We ran SevenNet-0 (machine-learned potential) on Fe3Al2B2 (space group Cmmm) and found that its volume is 9.8 Å³ per atom.